DFT results

[HSE06] InCrSbF6 in P1: magnitude of the largest Cr magnetic moment within atomic spheres = 3.02 μ_B
[HSE06] RbFeBP2O9H in P21/c: magnitude of the largest Fe magnetic moment within atomic spheres = 4.08 μ_B
[HSE06] MnH2CPO6 in C2/m: magnitude of the largest Mn magnetic moment within atomic spheres = 4.29 μ_B
[HSE06] Cs2P in P-1: magnitude of the largest P magnetic moment within atomic spheres = 0.10 μ_B
[HSE06] VIrIn7O8 in F-43m: magnitude of the largest V magnetic moment within atomic spheres = 0.75 μ_B
[HSE06] HfCu2TlBr8 in P-1: magnitude of the largest Cu magnetic moment within atomic spheres = 0.30 μ_B
[HSE06] CaMn4O8 in P-1: magnitude of the largest Mn magnetic moment within atomic spheres = 3.29 μ_B
[HSE06] Os2SrO8 in C2/m: magnitude of the largest Os magnetic moment within atomic spheres = 0.33 μ_B, magnitude of the largest O magnetic moment within atomic spheres = 0.11 μ_B
[HSE06] VCu2LaBa2O8 in P4/mmm: magnitude of the largest Cu magnetic moment within atomic spheres = 0.67 μ_B
[HSE06] RbCrSnCl6 in P312: magnitude of the largest Cr magnetic moment within atomic spheres = 2.75 μ_B
[HSE06] MoV2BaO8 in C2/m: magnitude of the largest Mo magnetic moment within atomic spheres = 0.99 μ_B
[HSE06] VMgCl4 in P2/m: magnitude of the largest V magnetic moment within atomic spheres = 2.49 μ_B
[HSE06] SnIn2MnO6 in R-3: magnitude of the largest Mn magnetic moment within atomic spheres = 4.30 μ_B
[HSE06] VTi2O6 in Pnnm: magnitude of the largest V magnetic moment within atomic spheres = 0.76 μ_B
[HSE06] VCs2TeSe2 in C2/m: magnitude of the largest V magnetic moment within atomic spheres = 0.81 μ_B
[HSE06] CaIn(BO3)2 in R-3: magnitude of the largest O magnetic moment within atomic spheres = 0.12 μ_B